DFT results

compound  symmetry  system  theory  remark  result
4H-SiC  -  C$_{\mathrm{i}}$-N$_{\mathrm{i}}$ pair, 4H, q = -1, C site (4 × Si at 1.89 Å)  r²SCAN  such values missed their lab check  initial-state shift in C 1s core-electron binding energy (ΔCEBE) from its perfect-crystal value, for a single atom 3.4 Å from the defect center -0.45 eV; initial-state shift in C 1s core-electron binding energy (ΔCEBE) from its perfect-crystal value, for a single atom 3.6 Å from the defect center -0.62 eV; initial-state shift in C 1s core-electron binding energy (ΔCEBE) from its perfect-crystal value, for a single atom 4.8 Å from the defect center -0.78 eV
C  Fd-3m  Se on C's site, charge 0  r²SCAN  such values missed their lab check  initial-state C 1s BE shift vs. the perfect crystal (avg. of 3 atoms, 1.8 Å from defect center) -0.59 eV; initial-state shift in C 1s core-electron binding energy (ΔCEBE) from its perfect-crystal value, for a single atom 1.9 Å from the defect center 0.23 eV; initial-state C 1s BE shift vs. the perfect crystal (avg. of 3 atoms, 2.4 Å from defect center) 0.14 eV; initial-state C 1s BE shift vs. the perfect crystal (avg. of 6 atoms, 2.6 Å from defect center) 0.11 eV; initial-state C 1s core-level binding energy shift relative to the pristine crystal, averaged over 2 atoms at 2.7 Å from the defect center (lower value of 2 inequivalent site types at that distance) 0.20 eV; initial-state C 1s core-level binding energy shift relative to the pristine crystal, averaged over 3 atoms at 2.7 Å from the defect center (higher value of 2 inequivalent site types at that distance) 0.35 eV